Simulation summary

Ga2Al2N3As (P3m1, No. 156) / PBE+D4 / cell volume per atom 13.2 Å^3/atom
rutile-type ReO2 / vdW-DF / DOS within ~0.2 eV of EF 0.659 states/eV per atom
SnSi2N4 (P21/m, No. 11) / PET-OMAD-S (machine-learned potential) / formation energy from the elements -0.70 eV/atom
ordered LiBr0.75Cl0.25 (Pm-3m, No. 221) / HSE06@PBE / calculated band-gap energy 6.32 eV
Sr2HfSnO6 (P4/mmm) / r2SCAN meta-GGA (remark: doubtful: it includes the strain energy of another functional's geometry) / formation energy from the elements -3.12 eV/atom
La2RuAlO6 (P4/mmm, No. 123) / DFT-LDA / total magnetic moment per atom 0.00 Bohr magnetons per atom
CoPt2RuSi4 (Pm, No. 6) / LDA (VWN) / total magnetic moment per atom 0.00 Bohr magnetons per atom
HfZrTiN3 (P3m1, No. 156), +2% [0001] uniaxial strain, lateral dimensions fixed / GGA-PBEsol / calculated band-gap energy 0.00 eV